Computed values

Within r²SCAN with HSE06 band edges, substitutional Mn on the Mg site (Mn_{Mg}) in MgCdO2 [R-3m] is found to have an unpaired electron number in the q = +2 state of 3, an unpaired electron number in the q = +1 state of 4 and an unpaired electron number in the q = 0 state of 5.
Substitutional Li on the Sr site (Li_{Sr}) in SrNiF6 [R-3m] was studied in r²SCAN with HSE06 band edges, where its unpaired electron number in the q = 0 state equals 1 and its unpaired electron number in the q = -1 state equals 0.00.